When the P_{Se} defect (site 3 of 4) in TiSnS₂Se₂ (P3m1) (substitution level 1/16) is calculated with optB86b-vdW (remark: doubtful: it includes the strain energy of another functional's geometry), the ΔE_sub is 1.32 eV.

We ran optPBE-vdW on Sb substituting for Bi (next to 6 Cu) in AuCu5Sn4Bi2 (P3m1) (1 in 6) and found that its ΔE_sub is -0.22 eV.

When the Ag_{Cu} defect in CaNi₃CuB (P6/mmm) (substitution level 1/6) is calculated with r²SCAN+rVV10, the ΔE_sub is 0.26 eV.

When Pd substituting for Ir (site 1 of 2) in BaIr (P63/mmc) (1 in 16) is calculated with HSE06 (remark: doubtful: the cells may differ in a second way, such as a distortion that only some of them made, so their differences needn't come from the stated change), the ΔE_sub is -1.31 eV.

We ran SOGGA on the Zn_{Ga} defect (site 2 of 3) in HfRh₄Ga₃ (P4/mmm) (substitution level 1/12) (remark: doubtful: it includes the strain energy of another functional's geometry) and found that its ΔE_sub is 0.19 eV.

When Ni substituting for Rh in LaRhSb2 (C2/m) (1 in 8) is calculated with HSE06, the ΔE_sub is 0.22 eV.

We ran MACE-MPA-0 (machine-learned potential) on the Sb_{Sn} defect in La₄SnSe₃ (I4/mmm) (substitution level 1/4) and found that its ΔE_sub is -0.92 eV.

We ran PBEsol on Bi substituting for Sn (site 1 of 3) in LaPtSn2 (P21/m) (1 in 16) and found that its ΔE_sub is 0.48 eV.

When the Zn_{Al} defect in Sr₃Al₂Ge₄ (C2/m) (substitution level 1/6) is calculated with r²SCAN+SOC (remark: doubtful: it includes the strain energy of another functional's geometry), the ΔE_sub is 0.28 eV.

We ran r²SCAN+D3(BJ) on the I_{Se} defect (site 2 of 2) in Ag₂CdSnSSe₃ (Cm) (substitution level 1/12) and found that its ΔE_sub is 0.51 eV.

We ran PBEsol on the S_{Se} defect in Sc₄As₃Se (Cmmm) (substitution level 1/4) and found that its ΔE_sub is -0.47 eV.

We ran PBEsol on Sb substituting for P in Sr4PSe2 (P21/m) (1 in 4) and found that its ΔE_sub is -0.07 eV.

We ran PBEsol+D3(BJ) on the Ag_{Cu} defect in Na₅CuO₂S (P4/mmm) (substitution level 1/4) (remark: doubtful: it includes the strain energy of another functional's geometry) and found that its ΔE_sub is 0.67 eV.

We ran HSE06 on the Mn_{Co} defect (next to 2 Co, 4 Cr and 6 Hf) in HfCrCo (Amm2) (substitution level 1/12) and found that its ΔE_sub is 1.34 eV.

When the Re_{W} defect (site 2 of 2) in TaW₃Mo₄ (Pmmm) (substitution level 1/12) is calculated with r²SCAN+SOC, the ΔE_sub is 0.01 eV.

When the Bi_{Sb} defect (4-fold site) in Sr₂PdCu₄Sb₃ (C222) (substitution level 1/9) is calculated with MS0 (remark: doubtful: it includes the strain energy of another functional's geometry), the ΔE_sub is 0.54 eV.

When As substituting for Se (site 1 of 2) in In4S3Se2Te (Cm) (1 in 6) is calculated with r²SCAN+D3(BJ), the ΔE_sub is 1.78 eV.

When the W_{Zr} defect in Zr₃Mo₃N₄ (R32) (substitution level 1/12) is calculated with r2SCAN, the ΔE_sub is 2.54 eV.

We ran r²SCAN+rVV10 on the C_{N} defect (site 5 of 6) in Hf₃Zr₂TaN₆ (P3m1) (substitution level 1/24) and found that its ΔE_sub is 1.23 eV.

When Nb substituting for Ti in TiSi (Cmmm) (1 in 16) is calculated with rev-vdW-DF2 (remark: doubtful: it includes the strain energy of another functional's geometry), the ΔE_sub is 0.45 eV.

We ran TM on the Ta_{Pb} defect in PbO₂ (Pnma) (substitution level 1/8) (remark: doubtful: it includes the strain energy of another functional's geometry) and found that its ΔE_sub is -6.83 eV.

When P substituting for Te (site 1 of 2) in Y8BTe4Se3 (R-3m) (1 in 8) is calculated with PBEsol, the ΔE_sub is 0.85 eV.

We ran PBEsol on the I_{S} defect (site 3 of 3) in La₃AgSnS₇ (P6₃) (substitution level 1/28) and found that its ΔE_sub is 1.63 eV.

We ran PBEsol on the Zn_{Al} defect (site 2 of 2) in Sc₃In₃Al₂N₈ (P3m1) (substitution level 1/4) and found that its ΔE_sub is 4.35 eV.